## Ca2ScTaO6 (I4/m)
PBEsol results
remark: without LO-TO splitting
highest-frequency Γ mode without LO–TO splitting: 845 1/cm